First-principles data

Task: estimate the rev-vdW-DF2 result for GaAs (space group P63/mmc).
Answer: calculated E_gap 0.00 eV
Measurements on GaAs (F-43m) find a band gap of 1.43 eV (bulk).

Q: What does MACE-MPA-0 (machine-learned potential) give for SSeTi2 (space group Pmc21, no. 26)?
A: The volume is 16.4 A^3/atom.

Task: estimate the SevenNet-0 (machine-learned potential) result for SSn3Te2 (space group P-3m1, no. 164) (uniaxially strained by +2% along [0001]).
Answer: E_strained − E_unstrained 1.117 meV/atom and stress along the uniaxial loading direction (positive for tension) 0.627 GPa

Q: What does r2SCAN+rVV10 give for Sn3C2 (space group R3m)?
A: The electronic density of states near the Fermi level (within about 0.2 eV) is 0.183 states/eV per atom.

Q: What does DFT-PBE give for Mo2NbW2 (space group Fmmm, no. 69) (uniaxially strained by -1% along [100])?
A: The volume is 16.3 A^3/atom.

Q: What does SevenNet-l3i5 (machine-learned potential) give for cubic perovskite YAlO3 (space group Pm-3m)?
A: The formation energy per atom is -3.19 eV per atom.
As measured, YAlO3 (perovskite, Pnma) has a formation enthalpy of -1813.4 kJ/mol (298 K).

Task: estimate the DFT-PBE result for YInGa2O6 (space group Cm).
Answer: volume 12.8 A^3/atom

Q: What does DFT (LDA) give for MoO12W3 (space group P4mm, no. 99) (P = 16 GPa)?
A: The calculated Eg^dir is 0.218 eV.

Q: What does DFT-PBEsol give for BaSrHfZrO6 (space group F-43m)?
A: The CBM effective mass is 0.48 m₀.

Task: estimate the DFT-PBE result for Al2LuO6Sc (space group I-42m, no. 121).
Answer: formation energy per atom -3.18 eV per atom

Q: What does DFT-PBEsol give for AgIn (space group P4/mmm) (+1% biaxial strain in the (110) plane)?
A: The volume is 19.9 A^3/atom.

Q: What does SevenNet-l3i5 (machine-learned potential) give for TaMoCo4 (space group F-43m)?
A: The volume is 12.4 A^3/atom.

Task: estimate the r2SCAN+D3(BJ) result for Mo3S6Se2W (space group Pm, no. 6).
Answer: volume 18.5 A^3/atom

Q: What does DFT-PBEsol give for a 2D slab of Sc2SnTe4?
A: The calculated Eg^dir is 0.987 eV.

Q: What does DFT-PBEsol give for CoNi2Pt3 (space group C2/m, no. 12) (ε_biax = +1.5% in the (001) plane)?
A: The longest Pt bond length in the first coordination shell is 2.714 Å and the strain perpendicular to the (001) plane is -1.368 %.

Q: What does DFT (LDA) give for Sr3CdIrO6 (space group R-3c) (-1.6% biaxial strain in the (0001) plane)?
A: The volume is 13.2 A^3/atom.